{"formula": "BeZn3SeTeS2", "sg": "Pmm2", "xc": "vdW-DF3-opt2", "energy of mixing from BeZn3SeTe3 and BeZn3SeS3 in the Pmm2 structure [meV/atom]": 34.11}